DFT results

DFT-r2SCAN gives SrCa3Zn8 [No. 160] a real permittivity ε′ at 633 nm of -16 and an imaginary part of the dielectric constant at a wavelength of 633 nm of 8.0.
DFT-r2SCAN predicts that HfCuSi [No. 139] has a real permittivity ε′ at 633 nm of 7.4 and an imaginary part of the dielectric constant at a wavelength of 633 nm of 18.
DFT-r2SCAN predicts that Mo3Rh5 [No. 38] has a real permittivity ε′ at 633 nm of 0.20 and an imaginary part of the dielectric constant at a wavelength of 633 nm of 45.
DFT-r2SCAN predicts that YIn [Cmcm] has a real permittivity ε′ at 633 nm of -0.12 and an imaginary part of the dielectric constant at a wavelength of 633 nm of 11.
DFT-r2SCAN predicts that TiNi3Al2 [No. 123] has a real permittivity ε′ at 633 nm of 3.4 and an imaginary part of the dielectric constant at a wavelength of 633 nm of 9.1.
DFT-r2SCAN gives Li4Pt3Si [No. 155] a real permittivity ε′ at 633 nm of 0.44 and an imaginary part of the dielectric constant at a wavelength of 633 nm of 16.
DFT-r2SCAN gives Hf2BiSb [No. 99] a real permittivity ε′ at 633 nm of 5.8 and an imaginary part of the dielectric constant at a wavelength of 633 nm of 18.
DFT-r2SCAN predicts that NiSbTe [No. 31] has a real permittivity ε′ at 633 nm of 5.5 and an imaginary part of the dielectric constant at a wavelength of 633 nm of 24.
DFT-r2SCAN predicts that MgPd2Pt5 [No. 139] has a real permittivity ε′ at 633 nm of -19 and an imaginary part of the dielectric constant at a wavelength of 633 nm of 29.
DFT-r2SCAN gives Ba3Pd8Bi [R3m] a real permittivity ε′ at 633 nm of 4.7 and an imaginary part of the dielectric constant at a wavelength of 633 nm of 17.
DFT-r2SCAN predicts that Sr3CuAu [No. 12] has a real permittivity ε′ at 633 nm of -8.2 and an imaginary part of the dielectric constant at a wavelength of 633 nm of 8.0.
DFT-r2SCAN gives YRh2Al2 [No. 129] a real permittivity ε′ at 633 nm of -2.8 and an imaginary part of the dielectric constant at a wavelength of 633 nm of 16.
DFT-r2SCAN predicts that TaWMo6 [No. 123] has a real permittivity ε′ at 633 nm of -1.2 and an imaginary part of the dielectric constant at a wavelength of 633 nm of 28.
DFT-r2SCAN gives SrY5Ag6 [No. 65] a real permittivity ε′ at 633 nm of -3.6 and an imaginary part of the dielectric constant at a wavelength of 633 nm of 5.0.
DFT-r2SCAN gives Ca2Au4ZnAl3 [No. 115] a real permittivity ε′ at 633 nm of -15 and an imaginary part of the dielectric constant at a wavelength of 633 nm of 14.
DFT-r2SCAN predicts that Sc4CBi2 [No. 139] has a real permittivity ε′ at 633 nm of 7.9 and an imaginary part of the dielectric constant at a wavelength of 633 nm of 8.8.
DFT-r2SCAN predicts that Ba3Zn8 [No. 71] has a real permittivity ε′ at 633 nm of -11 and an imaginary part of the dielectric constant at a wavelength of 633 nm of 12.
DFT-r2SCAN predicts that ScZrCS [No. 164] has a real permittivity ε′ at 633 nm of 9.0 and an imaginary part of the dielectric constant at a wavelength of 633 nm of 9.3.
r²SCAN+rVV10 gives Ba2Ga [I4/mmm] a real permittivity ε′ at 633 nm of -3.9 and an imaginary part of the dielectric constant at a wavelength of 633 nm of 11.
DFT-r2SCAN predicts that Au4AlP10 [No. 160] has a real permittivity ε′ at 633 nm of 14 and an imaginary part of the dielectric constant at a wavelength of 633 nm of 7.0.
DFT-r2SCAN gives MgHfZn17 [R3m] a real permittivity ε′ at 633 nm of -1.6 and an imaginary part of the dielectric constant at a wavelength of 633 nm of 36.
DFT-r2SCAN predicts that CaNiAuSi2 [No. 119] has a real permittivity ε′ at 633 nm of -1.4 and an imaginary part of the dielectric constant at a wavelength of 633 nm of 8.6.
DFT-r2SCAN gives Y2Rh3ZnGa4 [No. 115] a real permittivity ε′ at 633 nm of -7.7 and an imaginary part of the dielectric constant at a wavelength of 633 nm of 12.
DFT-r2SCAN predicts that Ca2Ni12Si7 [No. 174] has a real permittivity ε′ at 633 nm of -3.2 and an imaginary part of the dielectric constant at a wavelength of 633 nm of 15.